| Compound | Case | Functional | Remark | Reactant adsorption energy before reaction (negative means binding) [eV] | E_rxn, isolated reactants to isolated products [eV] | E(adsorbed products) − E(separated reactants) [eV] | ΔE_des of the gaseous product [eV] |
|---|---|---|---|---|---|---|---|
| amorphous SiO2 with 4.1 F per nm² | ligand transfer F* + SiHCl(CH3)2 → H* + SiFCl(CH3)2, which hands H to a top Si atom (originally bonded to 3 O and 1 F), 1.45 nm² cell | rev-vdW-DF2//r2SCAN+rVV10 | not checked against measurements; one patch of a glass that a learned potential made; the surface is metastable, as it has a lower form | -0.41 | -0.06 | -0.34 | 0.28 |